Ba₂CoWO₆ (No. 225) by r2SCAN+U → overpotential of oxygen evolution 0.52 V, free energy of the step from OH to O 1.66 eV, free energy of adsorbed OH 0.12 eV, distance from 1.6 eV of the free energy of the step from OH to O 0.06 eV
Sr2NiWO6 (I4/m) by r²SCAN → overpotential of oxygen evolution 0.89 V, free energy of the step from OH to O 2.12 eV, free energy of adsorbed OH 0.40 eV, distance from 1.6 eV of the free energy of the step from OH to O 0.52 eV
Fe2Ti3O9 (C2/c) by r²SCAN → overpotential of oxygen evolution 1.51 V, free energy of the step from OH to O 2.74 eV, free energy of adsorbed OH 0.82 eV, distance from 1.6 eV of the free energy of the step from OH to O 1.14 eV
Ca₂CoMoO₆ (No. 14) by r2SCAN+U → overpotential of oxygen evolution 0.63 V, free energy of the step from OH to O 1.86 eV, free energy of adsorbed OH 0.00 eV, distance from 1.6 eV of the free energy of the step from OH to O 0.26 eV
Sr3PtZr2O9 (P21/c) by r²SCAN → overpotential of oxygen evolution 0.40 V, free energy of the step from OH to O 1.57 eV, free energy of adsorbed OH 0.55 eV, distance from 1.6 eV of the free energy of the step from OH to O 0.03 eV
Fe₂GeO₄ (No. 227) by r2SCAN+U → overpotential of oxygen evolution 0.59 V, free energy of the step from OH to O 1.82 eV, free energy of adsorbed OH 0.37 eV
Ni₃MnO₄ (No. 139) by r2SCAN+U → overpotential of oxygen evolution 0.72 V, free energy of the step from OH to O 1.95 eV, free energy of adsorbed OH 0.85 eV
Na2CaMn2GeV2O12 (I41/acd) by r²SCAN → overpotential of oxygen evolution 0.62 V, free energy of the step from OH to O 1.42 eV, free energy of adsorbed OH 0.59 eV, distance from 1.6 eV of the free energy of the step from OH to O 0.18 eV
CrTaMo₂O₁₀ (No. 85) by r2SCAN+U → overpotential of oxygen evolution 0.24 V, free energy of the step from OH to O 1.30 eV, free energy of adsorbed OH 1.47 eV
wolframite-type NiWO₄, face: (1 0 0) by r2SCAN+U → overpotential of oxygen evolution 0.96 V, free energy of the step from OH to O 2.19 eV, free energy of adsorbed OH 1.40 eV
wolframite-type MnMoO₄ by r2SCAN+U → overpotential of oxygen evolution 0.94 V, free energy of the step from OH to O 2.17 eV, free energy of adsorbed OH 1.21 eV
Mg₂NiMnO₄ (No. 123), face: (1 0 0) by r2SCAN+U → overpotential of oxygen evolution 0.84 V, free energy of the step from OH to O 2.07 eV, free energy of adsorbed OH 0.58 eV